First-principles data

With DFT-PBEsol, we obtain for a neutral S monovacancy (site 4 of 5) in a sheet of Mo2S10W3 (30-atom cell) an electron affinity of 4.69 eV.
With DFT-HSE06, we obtain for a sheet of W3MoS4Te4 an electron affinity of 3.57 eV.
With HSE06+D3, we obtain for a sheet of Ga2Te5 (space group Cmc21) (1 layer) an electron affinity of 3.75 eV.
Calculations on the tetragonal F4LiY(001) surface (8.0 Å film) with vdW-DF-cx yield an electron affinity of 1.47 eV.
With DFT-r2SCAN, we obtain for the rhombohedral Al3As5BIn(11-20) surface (space group R3m) (7.9 Å film) an electron affinity of 4.08 eV.
In the lab, InP (F-43m) shows an electron affinity of 4.3 eV ((100) face, cleaned and annealed surface, UV photoemission). Calculations on the (100) surface of InP (space group P42/mnm) (14.3 Å film) with r2SCAN+D3(BJ)-ATM yield an electron affinity of 4.02 eV.
With DFT-HSE06, we obtain for the orthorhombic GaNbO4(010) surface (space group Pnc2) (9.3 Å film) an electron affinity of 5.03 eV.
Calculations on the cubic AcHO(110) surface (space group F-43m) (4.1 Å film) with DFT-PBEsol yield an electron affinity of 1.11 eV.
Calculations on the trigonal CdCl6CsSc(11-20) surface (space group P312) (10.0 Å film) with DFT-PBEsol yield an electron affinity of 4.08 eV.
With DFT-r2SCAN, we obtain for a two-dimensional crystal of monoclinic Cl4GaOTa (space group C2) (1 layer) an electron affinity of 5.00 eV.
With MS1, we obtain for the monoclinic BeI3Rb(001) surface (space group C2/m) (18.0 Å film) an electron affinity of 1.18 eV.
Calculations on the (001) surface of LiCdBO3 (space group P-1) (11.0 Å film) with r2SCAN+D4 yield an electron affinity of 2.94 eV.
Calculations on a two-dimensional crystal of monoclinic Br4MgPb (space group P2/m) (1 layer) with HISS yield an electron affinity of 3.40 eV.
With DFT-r2SCAN, we obtain for the trigonal AlAsInSb(11-20) surface (space group P3m1) (17.3 Å film) an electron affinity of 4.16 eV.
With TASK, we obtain for the (100) surface of LiSbS (space group P21/m) (8.8 Å film) an electron affinity of 3.53 eV.
Calculations on the orthorhombic O2PdRb2(010) surface (space group Cmc2_1) (22.3 Å film) with WC yield an electron affinity of 0.54 eV.
Calculations on the monoclinic Ag2HgS3SeSi(010) surface (space group Cm) (3.9 Å film) with WC yield an electron affinity of 4.74 eV.
Calculations on the orthorhombic CdN2Si(010) surface (space group Pna2_1) (10.0 Å film) with DFT (LDA) yield an electron affinity of 4.43 eV.
Calculations on Bi incorporated on the Se sublattice in a sheet of S3SeSn2 (1 in 6) with r2SCAN+D3(BJ)-ATM (remark: doubtful) yield an electron affinity of 5.76 eV.
Calculations on a two-dimensional crystal of tetragonal CuSeTl (space group P4/nmm) (1 layer) with DFT (LDA) yield an electron affinity of 2.84 eV.
Calculations on the tetragonal Br2Cl4PdTl2(100) surface (space group I4/mmm) (13.9 Å film) with SG4 yield an electron affinity of 6.02 eV.
With TASK, we obtain for the orthorhombic Fr2Se3(110) surface (space group Cmc2_1) (19.5 Å film) an electron affinity of 1.75 eV.
With revTPSS, we obtain for a two-dimensional crystal of O6Pt2Sn an electron affinity of 5.09 eV.
With DFT (LDA), we obtain for the cubic F6GeK2(110) surface (space group Fm-3m) (11.6 Å film) an electron affinity of 2.76 eV.
With DFT-r2SCAN, we obtain for the cubic HHoO(110) surface (space group F-43m) (3.7 Å film) an electron affinity of 2.46 eV.
Calculations on the orthorhombic AgGaO2(010) surface (space group Pna2_1) (14.2 Å film) with DFT-r2SCAN yield an electron affinity of 5.51 eV.
Calculations on a two-dimensional crystal of orthorhombic MoSeTe (space group Imm2) (2 layers) with DFT (LDA) yield an electron affinity of 4.21 eV.
Calculations on the (100) surface of Tl5BiTe4 (space group C2/m) (9.6 Å film) with DFT (LDA) yield an electron affinity of 3.65 eV.
With DFT-PBEsol, we obtain for Si substituting for As (site 2 of 2) in a sheet of As2O3 (1 in 8) (remark: doubtful) an electron affinity of 3.26 eV.
With DFT-r2SCAN, we obtain for the monoclinic AlAsInP(010) surface (space group Cm) (8.2 Å film) an electron affinity of 3.95 eV.
With DFT-r2SCAN, we obtain for the (11-20) surface of InSiO3 (space group P-31m) (9.5 Å film) an electron affinity of 4.47 eV.
With DFT-PBEsol, we obtain for the triclinic Ba2Se3(001) surface (space group P-1) (13.0 Å film) an electron affinity of 2.43 eV.